DFT results

BaPt2Ni [R-3m] was studied in PBEsol, where its density of states within about 0.2 eV of the Fermi level equals 0.735 states/eV per atom, its mean Fermi velocity equals 4.350 10⁵ m/s, its shear modulus (Hill average) equals 32.86 GPa, its Young's modulus (Hill average) equals 86.33 GPa, its elastic constant C11 equals 216.3 GPa and its elastic constant C12 equals 66.89 GPa.
Within HSE06, Rh5Ir [P4/mmm] is found to have a density of states within about 0.2 eV of the Fermi level of 0.871 states/eV per atom.
Within HSE06, TiCuRhGa [F-43m] is found to have a density of states within about 0.2 eV of the Fermi level of 0.603 states/eV per atom and a mean Fermi velocity of 3.905 10⁵ m/s.
Cd2Ag3 [Immm] (uniaxial [001] strain of -4.5%) was studied in HSE06, where its density of states within about 0.2 eV of the Fermi level equals 0.241 states/eV per atom, its energy relative to the unstrained cell equals 9.904 meV/atom and its uniaxial stress, positive in tension equals -3.764 GPa.
Within rMS-RPBEl, Sc2HfN3 [Immm] is found to have a density of states within about 0.2 eV of the Fermi level of 0.174 states/eV per atom.
RhCuAl6 [Fm-3m] was studied in SCAN (remark: doubtful), where its density of states within about 0.2 eV of the Fermi level equals 0.368 states/eV per atom.
cobalt distannide [I4/mcm] (+2.4% axial strain along [100] at fixed cross-section) was studied in TM, where its density of states within about 0.2 eV of the Fermi level equals 0.456 states/eV per atom, its energy relative to the unstrained cell equals 6.398 meV/atom and its uniaxial stress, positive in tension equals 5.345 GPa.
SnPtSe4 [P2/m] was studied in PBEsol, where its density of states within about 0.2 eV of the Fermi level equals 0.374 states/eV per atom.
Ti2ZnN [P63/mmc] (-1.2% uniaxial strain along [1-100]) was studied in MS0, where its density of states within about 0.2 eV of the Fermi level equals 0.502 states/eV per atom.
Within HSEsol, LaSbAs [P-6m2] is found to have a density of states within about 0.2 eV of the Fermi level of 0.462 states/eV per atom.
Within LDA, Y2Rh3Cu [R-3m] is found to have a density of states within about 0.2 eV of the Fermi level of 0.717 states/eV per atom.
Ru3Al [Fm-3m] was studied in LDA, where its density of states within about 0.2 eV of the Fermi level equals 1.373 states/eV per atom, its mean Fermi velocity equals 1.743 10⁵ m/s and its largest spin moment on one atom equals 0.000 μB.